How well do first-principles methods describe Pr3InC (Pm-3m)?

Lattice constant a
- calculated, GGA-PBE: 5.046 Å
- experiment: 5.09 Å (cubic antiperovskite)